DFT results

LAK on r²SCAN geometries predicts that a Ga atom (bonded to 4 O; 3.60 Å from the defect) at an O vacancy holding one H (charge +1; as H on metal; the missing O was bonded to 1 In, 1 Ga and 2 Zn; nearest metals Ga at 1.9 Å, Zn at 2.0 Å, In at 2.3 Å, Zn at 2.6 Å and Ga at 3.5 Å) in a-InGaZnO4 (low density, 5.53 g/cc) (remark: such values missed their lab check; a learned potential made the glass) has a gallium-71 quadrupolar coupling C_Q of 14.7 MHz.